{"formula": "orthorhombic HfO2 (space group Pbca, antipolar)", "case": "clamped to the polar phase's (001) plane at -1% biaxial strain, in its own lowest orientation", "xc": "DFT-LDA", "remark": "not checked against measurements", "total energy difference with respect to the Pca2_1 ferroelectric film [meV per formula unit]": -23.8}